First-principles data

formula, symmetry, system, functional, remark, result
intermetallic VFe2Pd6, #69, -, r²SCAN, doubtful, DOS within ~0.2 eV of E_F 0.647 states/eV per atom; spin polarisation in the vicinity of the Fermi level -50.70 %; largest local magnetic moment (spin contribution) 3.385 μB
Pd2Cd, C2/m, on the lattice of Pd2In, r²SCAN, -, DOS within ~0.2 eV of E_F 0.372 states/eV per atom; Voigt–Reuss–Hill shear modulus 40.81 GPa; isotropic Young's modulus in the Voigt–Reuss–Hill (VRH) scheme 110.8 GPa; Poisson's ratio (Voigt–Reuss–Hill average) 0.358; polycrystalline longitudinal elastic wave velocity v_l 4.107 km/s; isotropic aggregate V_S 1.933 km/s
AuAgIn2, P3m1, -, TPSS, -, DOS within ~0.2 eV of E_F 0.410 states/eV per atom
Ta3Nb7, C2/m, -, PBEsol, -, DOS within ~0.2 eV of E_F 1.408 states/eV per atom; Voigt–Reuss–Hill shear modulus 45.33 GPa; isotropic Young's modulus in the Voigt–Reuss–Hill (VRH) scheme 126.0 GPa; Poisson's ratio (Voigt–Reuss–Hill average) 0.390; polycrystalline longitudinal elastic wave velocity v_l 4.712 km/s; isotropic aggregate V_S 2.004 km/s
TiMoInC, P63mc, -, r2SCAN+rVV10, -, DOS within ~0.2 eV of E_F 0.393 states/eV per atom
SrRuFeP2 (strontium ruthenium iron phosphide), #119, -, HSEsol, -, DOS within ~0.2 eV of E_F 0.271 states/eV per atom
Ga3Al2N2Sb3, #119, -, TASK, -, DOS within ~0.2 eV of E_F 0.304 states/eV per atom
Pt4Si5 (platinum silicide), #139, -, PBEsol, -, DOS within ~0.2 eV of E_F 0.499 states/eV per atom